Simulation summary

HSE06 ΔSCF on r2SCAN+rVV10 geometries run on fluorinated wurtzite ZnO(10-10) with 11.9 F per nm², surface Zn atom (bonded to 3 F and O, and to Cl of the adsorbate; 1.3 Å below the adsorbate-free surface's top heavy atom) beside intact adsorbed MoO2Cl2, 0.75 nm⁻² coverage (remark: its lab check passed, but had no case like this; the surface is metastable, as it has a lower form; partly dissociated, with a bond stretched by over 18%; its calibration, in a metal, may not carry over; at best metastable, as a reacted form is lower; a bond of the surface opens) finished: E_B(Zn 2p3/2) (adsorbate-free surface E_vac = 0, calibrated to one experimental line) = 1028.50 eV